{"formula": "Ga2AsSb", "sg": "P3m1", "case": "Si substituting for Sb, 1 in 9", "xc": "optB86b-vdW", "remark": "doubtful: it includes the strain energy of another functional's geometry", "substitution energy E_sub [eV]": 0.45}
{"formula": "Hf2SSe2Te", "sg": "P3m1", "case": "Br substituting for S, under +1.2% of biaxial strain in the (0001) plane (on the ordered crystal's own axes), 1 in 4", "xc": "DFT-PBEsol", "remark": "doubtful: it includes the strain energy of another functional's geometry", "substitution energy E_sub [eV]": 0.38}